{"compound": "α-quartz O2Si", "system": "Au interstitial migration, path: the lowest for long-range travel along one line, charge -1", "method": "GGA-PBEsol", "remark": "a rival form or path lies close; not checked against measurements", "lowest eigenvalue of the saddle-point elastic dipole tensor relative to the orientation-averaged ground state (positive for lattice expansion) [eV]": -5.1, "middle eigenvalue of ΔP = P_saddle − ⟨P_ground state⟩, with ⟨ ⟩ the average over orientations (positive for lattice expansion) [eV]": 0.3, "max. principal value of the migration dipole tensor, transition state minus orientational average of the ground state (> 0 for expansion) [eV]": 2.6}
{"compound": "gaseous Co(C2H4)(CO)2(NO)", "method": "PBE0-D3(BJ)", "shortest Co-C distance, centre to ligand [angstrom]": 1.785, "r_max(Co–C), central atom to ligand [angstrom]": 2.136, "central-atom-to-ligand Co-N distance [angstrom]": 1.669, "q_IAO of the central Co [e]": 0.75, "net atomic charge of the central cobalt atom by Bader partitioning [e]": 0.71}
{"compound": "gaseous PbOF⁻", "system": "singlet, anion of: fluorooxolead", "method": "ωB97X-D3(BJ)", "internuclear separation R(Pb–O) [angstrom]": 1.945, "internuclear separation R(Pb–F) [angstrom]": 2.174, "F–Pb–O interatomic angle [deg]": 103}
{"compound": "the gas-phase reaction HMe-amd → CH3NHC(CH3)N + CH3", "system": "HMe-amd: N,N'-dimethylacetamidine", "method": "a collision-limit estimate on ωB97M-V//PBE0-D3(BJ) with Lindemann falloff", "remark": "not checked against measurements", "log10 of the upper limit to the rate constant in s⁻¹ at 300 °C in 100 Pa of N2": -10.5}
{"compound": "a-Si3N4 with 4.3 NH2/nm² and 4.3 NH/nm²", "system": "reaction N-H* + Mo(NtBu)2(NMe2)2 → N-Mo(NtBu)(NHtBu)(NMe2)2* (Mo(NtBu)2(NMe2)2 = bis(tert-butylimido)bis(dimethylamido)molybdenum), 2.33 nm² cell, gas at 10 Pa", "method": "transition-state theory on rev-vdW-DF2//r2SCAN+rVV10", "remark": "this method missed its lab check on sticking probabilities; a lower path may exist; its edge-sharing tetrahedra may be unusually reactive; one patch of a glass that a learned potential made; the slab has a lower form; with estimated vibrations", "log k (base 10, k in s⁻¹) for the surface reaction from the adsorbed state at 250 °C": -3.4}
{"compound": "monoclinic HfO2", "space_group": "P21/c", "system": "F on O's site next to Sn on Hf's site, charge -1, on the O site with 3 Hf at 2.04 to 2.14 Å", "method": "r²SCAN", "remark": "such values missed their lab check", "ΔE_B(O 1s) w.r.t. perfect bulk (initial-state approx., 1 atom, 3.2 Å from defect center) [eV]": -0.08, "ΔE_B(O 1s) relative to the perfect crystal (initial state, mean of 2 atoms 3.4 Å from the defect centre) [eV]": -0.21, "ΔE_B(O 1s) w.r.t. perfect bulk (initial-state approx., 1 atom, 3.5 Å from defect center) [eV]": -0.25, "ΔE_B(O 1s) relative to the perfect crystal (initial state, mean of 2 atoms 3.6 Å from the defect centre) [eV]": -0.08, "ΔE_B(O 1s) w.r.t. perfect bulk (initial-state approx., 1 atom, 4.5 Å from defect center) [eV]": -0.37, "ΔE_B(O 1s) w.r.t. perfect bulk (initial-state approx., 1 atom, 5.0 Å from defect center) [eV]": -0.39}
{"compound": "4H-SiC", "space_group": "P63mc", "system": "Sb on C's site, 4H polytype, hexagonal (h) C site, neutral, 1 unpaired electron, averaged over directions", "method": "PBEsol (partly with r2SCAN force constants) + T-matrix and Boltzmann transport", "remark": "the same calculation in r2SCAN missed its lab check; leaves out scattering by the defect's spin or reorientation; rough, as it's largely extrapolated to long waves; from a small supercell, whose images affect the defect strongly; sensitive to a small gap between the defect's levels", "300 K lattice thermal conductivity at a defect density of 1E21 cm-3 [W/m·K]": 37.2}
{"compound": "reaction Ta(N(CH3)2)5* + H* → Ta(N(CH3)2)4* + HN(CH3)2* on Al-terminated Al3Ta(110)", "method": "optB88-vdW//rev-vdW-DF2", "remark": "this method puts whole depositions too far uphill", "reaction energy with each species adsorbed separately [eV]": -1.68}
{"compound": "amorphous TiO2 with 4.1 OH per nm²", "system": "reaction O-H* + Ru(PhEt)(Et-chd) → O-Ru(PhEt)(Et-chd·H)* (Ru(PhEt)(Et-chd) = (1-ethyl-1,4-cyclohexadiene)(ethylbenzene)ruthenium), 1.46 nm² cell", "method": "optB88-vdW//r2SCAN+rVV10", "remark": "r2SCAN+rVV10 missed its lab check on barriers; a higher saddle may lie on the way; a lower path may exist; crowded by its periodic images; one patch of a glass that a learned potential made; the saddle covers only part of the step", "surface reaction barrier starting from the adsorbed state [eV]": 0.67}
{"compound": "In-Ga-Zn oxide (amorphous, 1:2:1 metal atomic ratio)", "system": "In atom (neighbours O at 2.16, 2.16, 2.16, 2.18, 2.25 and 2.38 Å; nearest metal Zn at 3.08 Å; 6.13 Å from the defect) at an O vacancy (charge +1; the missing O was bonded to 1 In, 1 Ga and 1 Zn; nearest metals Ga at 1.9 Å, Zn at 2.0 Å, In at 2.6 Å, In at 3.1 Å and Ga at 3.4 Å)", "method": "HSE06 on r2SCAN geometries", "remark": "not checked against measurements; a learned potential made the glass; this method's Ga and In couplings were 30 to 70% too small in two measured radicals; the isotropic part lacks core polarization; this form is never the stable one in HSE06", "isotropic part of the ¹¹⁵In hyperfine tensor [MHz]": 64.6, "smallest-magnitude principal value of the ¹¹⁵In hyperfine tensor [MHz]": 62.2, "principal ¹¹⁵In hyperfine coupling constant of intermediate magnitude [MHz]": 62.4, "¹¹⁵In HFCC (largest-magnitude principal component) [MHz]": 69.3}
{"compound": "reaction AlH3(N(CH3)3)* → AlH2(N(CH3)3)* + H* on Al-terminated θ-CuAl2(001) precovered with 1.1 acac per nm²", "system": "1.83 nm² cell, acac: acetylacetonate", "method": "optB88-vdW//rev-vdW-DF2", "remark": "the same calculation in rev-vdW-DF2 missed its lab check on clean surfaces' barriers; the clean surface's cell may differ in width", "difference in gas-referenced transition-state energy between the covered and clean surfaces (covered − clean) [eV]": -0.01}
{"compound": "melt-quenched amorphous InGaZnO4 (quench rate 270 K/ps)", "system": "O atom (bonded to 2 In and 2 Zn; to 2 In and 1 Zn without the defect; 3.38 Å from the defect) at an O vacancy (charge 0; the missing O was bonded to 1 In, 1 Ga and 2 Zn; nearest metals In at 1.6 Å, Zn at 1.8 Å, Ga at 2.3 Å, Zn at 2.8 Å and Ga at 3.4 Å)", "method": "HSE06 on r2SCAN geometries", "remark": "such values missed their lab check; a learned potential made the glass", "¹⁷O NMR quadrupolar coupling parameter C_Q [MHz]": 3.11}
{"compound": "conversion of adsorbed TiF4 and adsorbed SiCl3 into adsorbed TiF3 and adsorbed SiCl3F on Si-terminated C54-TiSi2(111)", "method": "rev-vdW-DF2", "remark": "this method puts whole depositions too far uphill", "reaction energy with each species adsorbed separately [eV]": 0.20}
{"compound": "uncovered (111) face of copper", "system": "C atom (bonded to 2 H and 2 C) of intact adsorbed CpH, coverage 1.14 per nm²", "method": "r2SCAN+rVV10", "shortest C–H bond [angstrom]": 1.10, "length of the longest carbon–hydrogen bond [angstrom]": 1.11, "r(C-C) [angstrom]": 1.51, "height above the topmost non-hydrogen atom of the adsorbate-free surface [angstrom]": 2.6}
{"compound": "bare Co(0001)", "system": "surface Co atom (bonded to 9 Co, and to Cl and Hf of the adsorbate; 0.1 Å above the adsorbate-free surface's top heavy atom) beside the adsorbed product of the step HfCl4 → HfCl3* + Cl*, coverage 1.19 per nm²", "method": "PBEsol ΔSCF on r2SCAN+rVV10 geometries", "remark": "its lab check passed, but had no case like this; the product may have lower forms; about the mean of a spin-split line", "Co 2p3/2 relative binding energy (substrate line set to zero) [eV]": -0.17}
{"compound": "the reaction NH3* → NH2* + H* on Ni(111)", "method": "optB88-vdW//rev-vdW-DF2", "remark": "not checked against measurements", "reaction energy with each species adsorbed separately [eV]": 0.07}
{"compound": "gas-phase dissociative ionization e⁻ + TaCl4(OEt) → TaCl3(OEt)⁺ + Cl + 2 e⁻", "method": "PBE0-D3(BJ)//ωB97X-D3(BJ)", "remark": "not checked against measurements", "0 K thermochemical threshold energy [eV]": 10.21}
{"compound": "V_O near the a-Al2O3/a-InGa3Zn2O8 interface", "system": "2.6 Å into the amorphous InGa3Zn2O8 from interface 1, total charge 0, reaction: the O vacancy + H2 → 2 H on its cations", "method": "r²SCAN", "remark": "one path at one site in one model; not checked against measurements", "ΔE_IS vs. neutral site + H2(g) [eV]": 0.35, "E_TS relative to neutral site + H2(g) [eV]": 1.40, "E_FS relative to neutral site + H2(g) [eV]": 0.24}
{"compound": "Ta(NtBu)(NEt2)3 adsorbed on Si(100)-(2×1), with one OH and one H on each dimer, and every OH on the same side of the row", "system": "coverage 0.42 per nm², intact", "method": "r2SCAN+rVV10", "remark": "at best metastable, as a reacted form is lower in r2SCAN+rVV10", "shortest O-H···N hydrogen bond length, from surface H to acceptor N [angstrom]": 1.79, "largest change in d(Ta–N) from the free to the adsorbed molecule [angstrom]": 0.027, "largest change in d(C–N) from the free to the adsorbed molecule [angstrom]": 0.014}
{"compound": "bare W(110)", "system": "reaction Si2Cl6 → Si2Cl5* + Cl* at a full inhibitor layer of butanethiol (bound by BuSH → C4H9* + S* + ½ H2; 2.7 per nm²), 1.48 nm² cell, gas at 10 Pa", "method": "transition-state theory on rev-vdW-DF2//r2SCAN+rVV10", "remark": "not checked against measurements; an unconfirmed saddle; with estimated vibrations", "Arrhenius activation energy for reaction from the adsorbed state (400 °C) [eV]": 0.93, "log k (base 10, k in s⁻¹) for the surface reaction from the adsorbed state at 400 °C": 5.4, "log10 of the backward rate constant (s⁻¹) at 400 °C": 8.5, "log10 of forward reaction events per site per second at 400 °C, disregarding the reverse reaction": -3.9}
{"compound": "amorphous In-Ga-Zn oxide (In:Ga:Zn = 1:3:6)", "system": "O atom (bonded to 1 In and 2 Zn; 3.89 Å from the defect) at an O vacancy holding one H (charge -1; as H on metal; the missing O was bonded to 1 Ga and 3 Zn; nearest metals Ga at 1.7 Å, Zn at 2.0 Å, Zn at 2.7 Å, Zn at 3.1 Å and Zn at 3.2 Å)", "method": "r²SCAN", "remark": "such values missed their lab check; a learned potential made the glass; it may ionize in a larger cell; metals trap two of the electrons, and in HSE06 such forms are almost never as stable as charge +1", "¹⁷O NMR quadrupolar coupling parameter C_Q [MHz]": 4.63, "asymmetry parameter η of the electric field gradient tensor": 0.61}
{"compound": "gas-phase reaction HI → H + I", "method": "a collision-limit estimate on ωB97M-V//PBE0-D3(BJ) with Lindemann falloff", "remark": "not checked against measurements", "log10 of the upper limit to the rate constant in s⁻¹ at 300 °C in 100 Pa of N2": -18.8}
{"compound": "hydrogenated amorphous silicon nitride (a-SiN:H, 20 at.% H, Si44N62H26 supercell)", "system": "one Ar atom, at one cell's bottleneck, in a ring of 7 Si and 7 N atoms, centred 1.72 Å from the nearest atom of the undisturbed glass, closest contact Ar to H 2.33 Å", "method": "PBE0-D3(BJ) on r2SCAN+rVV10 geometries", "remark": "not checked against measurements; the glass is a bond-switching model; bonds of the glass change", "E_a for permeation (highest transition state on the easiest route through the glass vs. the free gas) [eV]": 3.06, "diffusion energy barrier ΔE_diff (top of the easiest pathway through the glass, with the lowest-energy site as zero) [eV]": 2.67}
{"compound": "the gas-phase ion-pair formation e⁻ + Si(SiCl3)Cl → SiCl⁺ + SiCl3⁻ + e⁻", "method": "ωB97M-V//ωB97X-D3(BJ)", "remark": "not checked against measurements", "0 K thermochemical threshold energy [eV]": 6.70}